DFT results

formula & symmetry & functional & permittivity at 633 nm (ε1) & permittivity at 633 nm (ε2) \\
\hline
Al$_3$Ir$_2$La & C2/m, monoclinic & r2SCAN & -4.9 & 16 \\
AgInOY$_4$ & Cmcm, orthorhombic & r2SCAN & -2.3 & 18 \\
Cu$_5$Ga$_2$Ti & P4/mmm, tetragonal & r2SCAN & 4.8 & 17 \\
AgHfMo & P4/nmm, tetragonal & r2SCAN & 12 & 27 \\
Y2Au2Sn3 & Cmcm & r2SCAN & -9.9 & 29 \\
Au$_3$Pt$_2$Zn$_4$ & C2/m, monoclinic & r2SCAN & -11 & 12 \\
Al$_2$MnNiRh$_2$Ti$_2$ & P-4m2, tetragonal & r2SCAN & 15 & 24 \\
Ni2SnTe2 & P63/mmc & r2SCAN+rVV10 & 1.0 & 14 \\
Ga$_2$Ta$_2$Y & I4/mmm, tetragonal & r2SCAN & 2.5 & 12 \\
Au$_3$FePd$_4$ & P4/mmm, tetragonal & r2SCAN & -12 & 22 \\
B$_4$MnNb & P6/mmm, hexagonal & r2SCAN & -0.93 & 20 \\
NbRu$_2$Zr$_3$ & P4/mmm, tetragonal & r2SCAN & -2.3 & 26 \\